HfZr3Bi2As2 (space group P3m1) by r²SCAN -> N(E_F) 0.27 per eV per atom
Mn2OF3 (space group C2/m) by r2SCAN+U -> N(E_F) 0.13 per eV per atom
CaPd₆Sb (space group P4/mmm, #123) by r²SCAN -> N(E_F) 0.40 per eV per atom
YMnIrGe₂ (space group I4̄m2, #119) by r²SCAN -> N(E_F) 0.33 per eV per atom